Calculated properties

Crystal  Space group  System  observed  Method  Remark  Result
FeZn5  R32, #155  -  -  DFT (PBEsol)  not the ground state  lowest optical phonon at the zone centre (negative if imaginary) 110.4 cm⁻¹
Bi2SeS  R3m, #160  -  -  MACE-MPA-0 (machine-learned potential)  -  lowest optical phonon at the zone centre (negative if imaginary) -39.15 cm⁻¹
GaAlO3  P2_1/m, #11  on the lattice of ScAlO3  -  MACE-MPA-0 (machine-learned potential)  -  lowest optical phonon at the zone centre (negative if imaginary) 98.41 cm⁻¹
VSeTe  C2/m, #12  -  -  DFT (PBEsol)  -  lowest optical phonon at the zone centre (negative if imaginary) 81.03 cm⁻¹
AlB5N6  P3m1, #156  at 5 GPa  -  DFT (PBEsol)  -  lowest optical phonon at the zone centre (negative if imaginary) 152.2 cm⁻¹; mean lattice thermal conductivity at 300 K 250.1 W/(m K); lattice thermal conductivity across the c axis at 300 K 326.8 W/(m K); mean lattice thermal conductivity at 300 K with a single isotope of each element 313.3 W/(m K)
Cu2VTeS3  Cm, #8  +1.5% biaxial strain in the (001) plane  -  r2SCAN+D3(BJ)  -  lowest optical phonon at the zone centre (negative if imaginary) 78.22 cm⁻¹
LiScAlBiO6  R3, #146  -  -  DFT (PBEsol)  -  lowest optical phonon at the zone centre (negative if imaginary) 167.8 cm⁻¹; mean electronic relative permittivity 5.275; long-wavelength refractive index (mean over directions) 2.297
Li4CdN2  R-3m  -  -  SevenNet-0 (machine-learned potential)  -  lowest optical phonon at the zone centre (negative if imaginary) 145.5 cm⁻¹
B3N2P  C222  at 6 GPa  -  r2SCAN meta-GGA  -  lowest optical phonon at the zone centre (negative if imaginary) 376.3 cm⁻¹; mean lattice thermal conductivity at 300 K 107.8 W/(m K); mean lattice thermal conductivity at 300 K with a single isotope of each element 115.3 W/(m K)
K2NaBi  P6_3/mmc, #194  -  -  r2SCAN meta-GGA  -  lowest optical phonon at the zone centre (negative if imaginary) 32.38 cm⁻¹
D019 Fe3Ga  P63/mmc  -0.8% uniaxial strain along [0001]  -  r2SCAN meta-GGA  -  lowest optical phonon at the zone centre (negative if imaginary) 102.8 cm⁻¹
ScAlN2  Amm2  -  -  DFT (PBEsol)  -  lowest optical phonon at the zone centre (negative if imaginary) 186.9 cm⁻¹
CsKPdGe2  P-6m2, #187  -  -  SOGGA  -  lowest optical phonon at the zone centre (negative if imaginary) 18.11 cm⁻¹
CoNiCu  I4mm, #107  -  -  EAM (force field)  -  lowest optical phonon at the zone centre (negative if imaginary) 165.9 cm⁻¹
Ca2Al2Se5  P-3m1, #164  -  -  HSE06+D3  -  lowest optical phonon at the zone centre (negative if imaginary) 35.14 cm⁻¹
MgY2HfO6  R-3, #148  -  -  HSE06 hybrid DFT  -  lowest optical phonon at the zone centre (negative if imaginary) 126.0 cm⁻¹
Cu2CdSiSeTe3  Cm, #8  -1% uniaxial strain along [100]  -  PET-MAD-S 1.6 (machine-learned potential)  -  lowest optical phonon at the zone centre (negative if imaginary) 45.07 cm⁻¹
HgTe  F-43m, #216  -4.5% biaxial strain in the (001) plane, other dimensions held  -  DFT-LDA  -  lowest optical phonon at the zone centre (negative if imaginary) 139.5 cm⁻¹
SrO  P63mc  on the lattice of BaO  unstrained SrO (Fm-3m): electronic permittivity 3.31 (square of refractive index, labelled sodium D line); unstrained SrO (rock-salt, Fm-3m): refractive index 1.87 (at 589 nm)  r2SCAN meta-GGA  -  lowest optical phonon at the zone centre (negative if imaginary) 61.34 cm⁻¹; mean electronic relative permittivity 3.171; long-wavelength refractive index (mean over directions) 1.781; birefringence (extraordinary less ordinary index) 0.063
InAl2GaBAs5  Cm, #8  -  -  r2SCAN meta-GGA  -  lowest optical phonon at the zone centre (negative if imaginary) 55.88 cm⁻¹
AgGaSe2O8  C2/m, #12  -2% biaxial strain in the (001) plane  -  r2SCAN+D3(BJ)-ATM  -  lowest optical phonon at the zone centre (negative if imaginary) 53.89 cm⁻¹; mean electronic relative permittivity 3.333; long-wavelength refractive index (mean over directions) 1.826
B4AlP3As2  R3m  -  -  DFT (PBEsol)  -  lowest optical phonon at the zone centre (negative if imaginary) 84.85 cm⁻¹
Ge4SSeTe2  Pm, #6  -  -  r2SCAN+rVV10  -  lowest optical phonon at the zone centre (negative if imaginary) 29.17 cm⁻¹
β-cristobalite SiO2  I-42d, #122  +1.5% shear strain between [110] and [001]  -  PET-OMat-S+D3(BJ) (machine-learned potential)  -  lowest optical phonon at the zone centre (negative if imaginary) 154.9 cm⁻¹